Computed values

r2SCAN+rVV10 predicts that a three-layer MoSe2/WSe2/WSe2 vdW heterostack with MoSe2 at the bottom and stacking order AbA-CaC-AbA (site order bottom to top, uppercase = anion, coherently strained layers) (remark: not checked against measurements) has a sheet density of electrons donated by layer 1 to layer 2 above of -2.60 ×10¹² cm⁻² and a sheet density of electrons donated by layer 2 to layer 3 above of 1.50 ×10¹² cm⁻².
r2SCAN+rVV10 predicts that a stack of MoS2, WS2 and WS2 (bottom to top) in AbA BcB AbA stacking (site order bottom to top, uppercase = anion, coherently strained layers) (remark: not checked against measurements) has a sheet density of electrons donated by layer 1 to layer 2 above of 0.70 ×10¹² cm⁻² and a sheet density of electrons donated by layer 2 to layer 3 above of -1.61 ×10¹² cm⁻².